Simulation summary

surface step Ru(acac)3* → Ru(CH3C(O)CHC(CH2)O)(acac)2* + H* on a slab of Ru(10-15) carrying 5.9 preadsorbed CO per nm², 1.69 nm² cell, acac: acetylacetonate / rev-vdW-DF2 / carbon-hydrogen distance in the activated complex (bond being broken): 1.35 Å / rigid-slab imaginary frequency at the first-order saddle point, given as a positive number: 383 cm-1 / net charge on the adsorbate at the saddle point (Bader partitioning): -0.84 e
elementary step (CH3)3CNH2* → CH3C(CH2)(CH3)NH2* + H* on Rh(111) precovered with 1.9 cyclopentadienyl groups per nm², simulation cell of 1.57 nm² in the surface plane / rev-vdW-DF2 / carbon-hydrogen distance in the activated complex (bond being broken): 1.52 Å / rigid-slab imaginary frequency at the first-order saddle point, given as a positive number: 937 cm-1 / net charge on the adsorbate at the saddle point (Bader partitioning): 0.03 e / zero-point energy correction to the forward activation energy: -0.16 eV
reaction Ti(CH3CH(CH3)O)* → Ti(CH3CH(CH2)O)* + H* on Si/Ti-terminated Ti5Si3(0001) / rev-vdW-DF2 (remark: the program warned about an electronic state) / carbon-hydrogen distance in the activated complex (bond being broken): 1.45 Å / rigid-slab imaginary frequency at the first-order saddle point, given as a positive number: 1151 cm-1 / zero-point energy correction to the forward activation energy: -0.18 eV
reaction TiCpCl3* → Ti(cyclo[CCHCHCHCH])Cl3* + H* on Si-terminated C54-TiSi2(111) precovered with 5.1 I per nm², simulation cell of 1.36 nm² in the surface plane / rev-vdW-DF2 (remark: the barrier may be too high, as the path starts above the reactants' lowest state; the surface itself rearranges; the layer rearranges into a higher form than its reference, and a lower one may exist) / carbon-hydrogen distance in the activated complex (bond being broken): 1.28 Å / rigid-slab imaginary frequency at the first-order saddle point, given as a positive number: 182 cm-1 / net charge on the adsorbate at the saddle point (Bader partitioning): -0.81 e / zero-point energy correction to the forward activation energy: -0.19 eV
elementary step CCHCHCHCHC* → CCHCHCCHC* + H* at the Al/Ru-terminated (110) surface of RuAl / rev-vdW-DF2 / carbon-hydrogen distance in the activated complex (bond being broken): 1.59 Å / rigid-slab imaginary frequency at the first-order saddle point, given as a positive number: 816 cm-1 / net charge on the adsorbate at the saddle point (Bader partitioning): -2.09 e / zero-point energy correction to the forward activation energy: -0.15 eV
reaction Ir(EtCp)(cod)* + O* → Ir(cyclo[C(CH2CH2)CHCHCHCH])(cod)* + OH* on Ir(100), cod: 1,5-cyclooctadiene / rev-vdW-DF2 (remark: a lower path, on which other bonds change too, may exist) / carbon-hydrogen distance in the activated complex (bond being broken): 1.37 Å / length of the forming H-O bond in the transition state: 1.34 Å / rigid-slab imaginary frequency at the first-order saddle point, given as a positive number: 1513 cm-1 / net charge on the adsorbate at the saddle point (Bader partitioning): -0.55 e / zero-point energy correction to the forward activation energy: -0.18 eV
reaction Co(iPr-dad)2* → Co(CH3CH(CH3)NCHCNCH(CH3)CH3)(iPr-dad)* + H* on Co/Si-terminated CoSi(100) precovered with 1.9 N(CH3)2 per nm², 1.56 nm² cell, iPr-dad: 1,4-diisopropyl-1,4-diazabutadiene / rev-vdW-DF2 / carbon-hydrogen distance in the activated complex (bond being broken): 1.68 Å / rigid-slab imaginary frequency at the first-order saddle point, given as a positive number: 604 cm-1 / net charge on the adsorbate at the saddle point (Bader partitioning): -0.18 e / zero-point energy correction to the forward activation energy: -0.15 eV